## Pd12CuSn3 (P4/mmm), neutral Cu-on-Pd antisite (site 2 of 5), 32-atom cell
HSE06 results
density of states N(E) averaged over approximately E$_F$ ± 0.4 eV: 0.440 states/eV per atom

## CaRhSn$_2$ (Cmcm, #63), (001) surface, 7.5 Å thick layer
r2SCAN+SOC results
remark: doubtful
density of states N(E) averaged over approximately E$_F$ ± 0.2 eV: 0.469 states/eV per atom

## MnVSe3 (Pm), neutral Se vacancy (next to 3 Mn and 1 V), 30-atom cell
r2SCAN+rVV10 results
remark: doubtful
highest spin moment of any atom: 4.220 μ_B

## HgZnSe2 (Pmn21), neutral F interstitial, 32-atom cell
HSE06 results
calculated maximum gap around the Fermi energy: 0.936 eV
calculated energy gap between occupied and unoccupied states: 0.000 eV

## Au$_4$Zn (R-3m, #166)
HSE12s results
density of states N(E) averaged over approximately E$_F$ ± 0.2 eV: 0.207 states/eV per atom

## As$_3$Ga$_3$In$_5$Sb$_5$ (Cm, #8), neutral As-site vacancy (V$_{As}$) (site 3 of 3), 32-site supercell, all Δμ = 0 relative to the elemental phases
HSE06 results
remark: doubtful: it includes the strain energy of another functional's geometry
formation enthalpy: 2.94 eV

## Al$_6$Cu$_2$IrRu$_3$ (P4mm, #99), neutral Ru-site vacancy (V$_{Ru}$) (site 1 of 3), supercell of 48 atoms
SG4 results
density of states N(E) averaged over approximately E$_F$ ± 0.4 eV: 0.394 states/eV per atom

## PPt$_3$Y (I4mm, #107)
r2SCAN-L results
density of states N(E) averaged over approximately E$_F$ ± 0.4 eV: 0.423 states/eV per atom

## zirconium rhenium sulfide ZrReS₄ (C2/m), two-dimensional (2D) nanosheet, 2 layers
r2SCAN results
electron affinity: 5.89 eV

## BaCu$_2$Sb$_2$Se$_6$ (P-1, #2), (010) surface, 13.6 Å thick layer
HISS results
calculated E$_{gap}$: 1.54 eV

## Co$_8$Ir$_5$Rh (C2, #5)
r2SCAN results
density of states N(E) averaged over approximately E$_F$ ± 0.4 eV: 1.051 states/eV per atom
spin polarisation near the Fermi level: -38.15 %
highest spin moment of any atom: 2.105 μ_B

## NiSb$_3$Zr$_5$ (P6$_3$/mcm, #193), Ta-on-Zr substitution (Ta$_{Zr}$) (8-fold site), site fraction 1/20
HSE12s results
density of states N(E) averaged over approximately E$_F$ ± 0.4 eV: 0.466 states/eV per atom

## IrNbNi$_4$ (F-43m, #216), neutral Ir-site vacancy (V$_{Ir}$), 24-site supercell, all Δμ = 0 relative to the elemental phases
AM05 results
remark: doubtful: it includes the strain energy of another functional's geometry
formation enthalpy: 2.99 eV

## Mg$_2$P$_4$SiSn (I-4, #82)
GW (G0W0 from r2SCAN) results
calculated maximum gap around the Fermi energy: 2.226 eV
calculated energy gap between occupied and unoccupied states: 2.226 eV

## InLa$_4$Te$_3$ (I4/mmm, #139), (100) surface, 12.8 Å thick layer
r2SCAN results
average distance from each atom to its closest neighbor: 3.194 angstrom
film thickness (nucleus to nucleus): 10.16 angstrom
shortest interatomic distance: 3.101 angstrom

## Au$_2$La$_2$Ni (C2/m, #12), (001) surface, 10.5 Å thick layer
r2SCAN+rVV10 results
specific surface energy: 1.07 J/m2

## Fe$_3$Ni (R-3m, #166), neutral Ni-site vacancy (V$_{Ni}$), supercell of 32 atoms
r2SCAN results
density of states N(E) averaged over approximately E$_F$ ± 0.4 eV: 0.618 states/eV per atom
spin polarisation near the Fermi level: -57.50 %
total spin moment per cell: 71.8 μ_B
highest spin moment of any atom: 2.905 μ_B

## Al$_4$Cu$_2$Fe (I4/mmm, #139), Ga-on-Al substitution (Ga$_{Al}$), site fraction 1/20
rev-vdW-DF2 results
remark: doubtful: it includes the strain energy of another functional's geometry
substitutional energy: 0.32 eV

## Cd$_4$Mg$_2$S$_3$Se$_3$ (P3m1, #156), neutral O at an interstitial site (O$_{i}$), 36-site supercell, all Δμ = 0 relative to the elemental phases
HSE06 results
formation enthalpy: -0.27 eV

## AlGaN$_4$Sc$_2$ (I-4, #82), neutral N interstitial (N$_{i}$), supercell of 32 atoms
HISS results
calculated energy gap between occupied and unoccupied states: 2.297 eV
total spin moment per cell: 1 μ_B
highest spin moment of any atom: 0.194 μ_B

## Cu$_3$O$_3$S$_2$Sr$_2$ (Imm2, #44)
PBEsol results
density of states N(E) averaged over approximately E$_F$ ± 0.4 eV: 0.489 states/eV per atom

## Mg$_5$Zn$_4$ (I4/mmm, #139), In-on-Zn substitution (In$_{Zn}$), site fraction 1/12
r2SCAN+D3(BJ) results
density of states N(E) averaged over approximately E$_F$ ± 0.4 eV: 0.313 states/eV per atom

## B$_2$Na$_2$Se$_7$ (P-1, #2), neutral O at an interstitial site (O$_{i}$), supercell of 44 atoms
HSE06 results
calculated maximum gap around the Fermi energy: 2.522 eV
calculated energy gap between occupied and unoccupied states: 2.522 eV

## AsIn$_6$NP$_4$ (R3, #146), neutral antisite As on the In sublattice (As$_{In}$) (site 1 of 4), 24-site supercell, all Δμ = 0 relative to the elemental phases
HSE06 results
remark: doubtful: it includes the strain energy of another functional's geometry
formation enthalpy: 2.09 eV